Calculated properties

strontium nickel copper phosphide Sr2NiCuP2 (P-6m2, No. 187); PET-OMat-S (machine-learned potential); G_VRH 44.46 GPa; isotropic Young's modulus in the Voigt–Reuss–Hill (VRH) scheme 109.7 GPa; C11 148.3 GPa; C12 43.75 GPa; C13 34.78 GPa; C33 104.9 GPa
calcium palladium aluminum germanide CaPdAl2Ge (Fmm2, No. 42); PET-MAD-S 1.6 (machine-learned potential); G_VRH 41.54 GPa; isotropic Young's modulus in the Voigt–Reuss–Hill (VRH) scheme 106.2 GPa; Voigt-Reuss-Hill Poisson ratio ν_VRH 0.278; longitudinal sound speed in the polycrystalline material 5.333 km/s; vt (polycrystal) 2.958 km/s; ΘD (elastic) 366.9 K
Ga5P2As3 (Imm2, No. 44); PET-OMAD-S+D3(BJ) (machine-learned potential); G_VRH 41.13 GPa; isotropic Young's modulus in the Voigt–Reuss–Hill (VRH) scheme 104.4 GPa; highest zone-center phonon frequency of the computed cell 373.7 cm^-1; Voigt-Reuss-Hill Poisson ratio ν_VRH 0.269; calculated Vickers hardness (empirical relation) 6.211 GPa; longitudinal sound speed in the polycrystalline material 5.085 km/s
CoPt2Cu4 (P1); EAM (force field); G_VRH 50.42 GPa; isotropic Young's modulus in the Voigt–Reuss–Hill (VRH) scheme 137.5 GPa; highest zone-center phonon frequency of the computed cell 263.1 cm^-1; ΔH_mix relative to Pt3Cu4 (R3) and Co3Cu4 (R3) -20.34 meV per atom; Voigt-Reuss-Hill Poisson ratio ν_VRH 0.364; longitudinal sound speed in the polycrystalline material 4.109 km/s
In4AlP4Sb (I-4m2, No. 119); PET-OMat-S (machine-learned potential); G_VRH 27.76 GPa; isotropic Young's modulus in the Voigt–Reuss–Hill (VRH) scheme 71.53 GPa; C11 97.41 GPa; C12 27.46 GPa; C13 44.43 GPa; C33 79.09 GPa
ZnHg2SSe2 (Cmc21, No. 36); DFT (PBEsol); G_VRH 18.33 GPa; isotropic Young's modulus in the Voigt–Reuss–Hill (VRH) scheme 49.79 GPa; highest zone-center phonon frequency of the computed cell 304.3 cm^-1; Voigt-Reuss-Hill Poisson ratio ν_VRH 0.358; longitudinal sound speed in the polycrystalline material 3.399 km/s; vt (polycrystal) 1.599 km/s
intermetallic CaSc2Pd2 (P4/mbm, No. 127); PET-MAD-S 1.6 (machine-learned potential); G_VRH 18.94 GPa; isotropic Young's modulus in the Voigt–Reuss–Hill (VRH) scheme 51.85 GPa; C11 89.54 GPa; C12 63.37 GPa; C13 51.71 GPa; C33 83.93 GPa
cesium rubidium iodide CsRb4I5 (Immm, No. 71); DFT (PBEsol); G_VRH 5.07 GPa; isotropic Young's modulus in the Voigt–Reuss–Hill (VRH) scheme 13.14 GPa; Voigt-Reuss-Hill Poisson ratio ν_VRH 0.297; longitudinal sound speed in the polycrystalline material 2.181 km/s; vt (polycrystal) 1.173 km/s